formula  symmetry  case  functional  remark  result
VPd3  P63/mmc  -  WC  -  density of states within about 0.2 eV of the Fermi energy 0.914 states/eV per atom; largest atomic spin magnetic moment 1.136 μB
tetragonal CaPd₂SiP  I4mm  under uniaxial strain of +1% in the [100] direction  LAK  -  density of states within about 0.2 eV of the Fermi energy 0.403 states/eV per atom
tetragonal V₇Ru  I4/mmm  -  optB88-vdW  -  density of states within about 0.2 eV of the Fermi energy 1.108 states/eV per atom
Fe5Pt4Ni  P4/mmm  +1.5% uniaxial strain along [001], other dimensions held  DFT (PBEsol)  -  density of states within about 0.2 eV of the Fermi energy 0.677 states/eV per atom; spin polarisation in the vicinity of the Fermi level -40.92 %; largest atomic spin magnetic moment 2.898 μB; uniaxial normal stress (compression negative) 4.827 GPa
D0a NbPt₃  -  ε_biax = +1% in the (100) plane  TM  -  density of states within about 0.2 eV of the Fermi energy 0.605 states/eV per atom
CsCl-type VRu  -  under uniaxial strain of -1.2% in the [111] direction  DFT-LDA  -  density of states within about 0.2 eV of the Fermi energy 1.582 states/eV per atom; Fermi-surface average of vF 3.146 10⁵ m/s; E_strain 1.812 meV atom⁻¹; uniaxial normal stress (compression negative) -3.776 GPa
HoTeH  P-6m2  -  DFT-LDA  not the ground state  density of states within about 0.2 eV of the Fermi energy 5.298 states/eV per atom; Fermi-surface average of vF 0.272 10⁵ m/s; spin polarisation in the vicinity of the Fermi level -97.66 %; largest atomic spin magnetic moment 3.739 μB
CaNiSi2  P63/mmc  +2% uniaxial strain along [0001]  mTASK  -  density of states within about 0.2 eV of the Fermi energy 0.255 states/eV per atom
orthorhombic Nb₂Ru₃IrCo₂  Pmm2  -  DFT (PBEsol)  -  density of states within about 0.2 eV of the Fermi energy 0.972 states/eV per atom
Sc2Cu2Ga  P4/mbm  -  DFT-LDA  doubtful  density of states within about 0.2 eV of the Fermi energy 0.752 states/eV per atom
tetragonal CrAl₃  I4/mmm  under uniaxial strain of -1% in the [001] direction  DFT (PBEsol)  not the ground state  density of states within about 0.2 eV of the Fermi energy 0.500 states/eV per atom; spin polarisation in the vicinity of the Fermi level 19.31 %; largest atomic spin magnetic moment 2.074 μB; MAE (positive for easy axis) 0.008 meV atom⁻¹; magnetocrystalline anisotropy energy density (positive for an easy axis) 0.089 MJ/m³; orbital moment m_orb of the most strongly magnetic element -0.006 μB
tetragonal TiAu₂In  P4/mmm  -  DFT (PBEsol)  -  density of states within about 0.2 eV of the Fermi energy 0.584 states/eV per atom; Fermi-surface average of vF 5.325 10⁵ m/s; spin polarisation in the vicinity of the Fermi level 6.92 %; largest atomic spin magnetic moment 0.621 μB
orthorhombic Hf₃InP  Cmcm  ε = +2.4% along [010], all other strain components zero  DFT (PBEsol)  -  density of states within about 0.2 eV of the Fermi energy 0.710 states/eV per atom; E_strain 5.358 meV atom⁻¹; uniaxial normal stress (compression negative) 3.531 GPa
trigonal BaYCu₂Ge₂  P3̄m1  -  DFT (PBEsol)  -  density of states within about 0.2 eV of the Fermi energy 0.423 states/eV per atom
MgAuSb  F-43m  -  r2SCAN meta-GGA  -  density of states within about 0.2 eV of the Fermi energy 0.141 states/eV per atom
alpha-Sn  -  -  HSE06 hybrid DFT  -  density of states within about 0.2 eV of the Fermi energy 0.013 states/eV per atom
orthorhombic Pt₂CuZn  Pmmm  -  DFT-LDA  -  density of states within about 0.2 eV of the Fermi energy 0.356 states/eV per atom; Fermi-surface average of vF 7.172 10⁵ m/s
tetragonal YNi₂B₂C  I4/mmm  strained +3% in shear between [001] and [100]  DFT-LDA  -  density of states within about 0.2 eV of the Fermi energy 0.455 states/eV per atom; E_strain 1.935 meV atom⁻¹; shear stress component 2.010 GPa
hexagonal TiZnGa  P6₃/mmc  -  r2SCAN+D3(BJ)-ATM  -  density of states within about 0.2 eV of the Fermi energy 0.434 states/eV per atom
rhombohedral AuMg₅Ga₄  R3̄m  -  r2SCAN meta-GGA  -  density of states within about 0.2 eV of the Fermi energy 0.369 states/eV per atom
orthorhombic MnRu  Imma  in the VRu lattice  DFT (PBEsol)  -  density of states within about 0.2 eV of the Fermi energy 1.052 states/eV per atom; Fermi-surface average of vF 3.266 10⁵ m/s; spin polarisation in the vicinity of the Fermi level 30.46 %; largest atomic spin magnetic moment 2.613 μB
monoclinic Nb₂BiO₆  C2/m  -  HSE06 hybrid DFT  -  density of states within about 0.2 eV of the Fermi energy 0.296 states/eV per atom
VCu8  I4/mmm  -  rSCAN  -  density of states within about 0.2 eV of the Fermi energy 0.472 states/eV per atom; spin polarisation in the vicinity of the Fermi level 24.01 %; largest atomic spin magnetic moment 2.131 μB
cubic TiFeNiZn  F4̄3m  in the TiFeNiAl lattice  r2SCAN meta-GGA  doubtful  density of states within about 0.2 eV of the Fermi energy 0.878 states/eV per atom; Fermi-surface average of vF 2.886 10⁵ m/s; spin polarisation in the vicinity of the Fermi level -11.99 %; largest atomic spin magnetic moment 1.692 μB
orthorhombic Ba₃Pd₂Zn₂  Immm  -  DFT (PBEsol)  -  density of states within about 0.2 eV of the Fermi energy 0.584 states/eV per atom
trigonal TiRu₃CN₃  P3m1  in the TiNb₃CN₃ lattice  vdW-DF3-opt1  -  density of states within about 0.2 eV of the Fermi energy 0.824 states/eV per atom
tetragonal Ir₂PtPd  P4/mmm  -  r2SCAN meta-GGA  -  density of states within about 0.2 eV of the Fermi energy 1.174 states/eV per atom; Fermi-surface average of vF 3.959 10⁵ m/s
monoclinic Cu₂HgGeSTe₃  Cm  -  r2SCAN meta-GGA  -  density of states within about 0.2 eV of the Fermi energy 0.041 states/eV per atom
monoclinic Pd₂PtAl₂  C2  -  DFT (PBEsol)  -  density of states within about 0.2 eV of the Fermi energy 0.209 states/eV per atom
Fe4CoPd2Ni  P4/mmm  -  AM05  -  density of states within about 0.2 eV of the Fermi energy 0.856 states/eV per atom; spin polarisation in the vicinity of the Fermi level -53.14 %; largest atomic spin magnetic moment 2.677 μB
orthorhombic Ni₃Cu₃Ga₂  Pmmm  ε_biax = +1.5% in the (010) plane  DFT (PBEsol)  -  density of states within about 0.2 eV of the Fermi energy 0.326 states/eV per atom; E_strain 3.108 meV atom⁻¹; mean biaxial stress (tension positive) 2.939 GPa
cubic NbO  Pm3̄m  strained +4.5% in shear between [001] and [110]  AM05  -  density of states within about 0.2 eV of the Fermi energy 0.400 states/eV per atom; E_strain 8.829 meV atom⁻¹; shear stress component 5.060 GPa